First-principles data

Zr2FePtAs2 in I-42d
functional: DFT (r2SCAN)
electron effective mass m*: 0.34 m₀

monoclinic NiC4N2H8O4 in C2/m, monoclinic, freestanding sheet, 2-layer-thick film
functional: DFT (r2SCAN)
electron effective mass m*: 2.86 m₀

HfZrTiS4Se2 in Cm
functional: r²SCAN+D3(BJ)
remark: doubtful
electron effective mass m*: 0.76 m₀

monoclinic Mg2GeSi2O8 in C2/m, monoclinic
functional: DFT (r2SCAN)
electron effective mass m*: 0.43 m₀

tetragonal CaMgMo2O8 in P422, tetragonal
functional: rSCAN
electron effective mass m*: 1.94 m₀

In2Ga3P4As in Imm2
functional: LMBJ
electron effective mass m*: 0.13 m₀

monoclinic AgTeI in C2/m, monoclinic
functional: TM
remark: doubtful
electron effective mass m*: 0.23 m₀

monoclinic Cs2ZrCl4Br2 in C2/m, monoclinic
functional: r²SCAN+SOC
remark: doubtful
electron effective mass m*: 2.57 m₀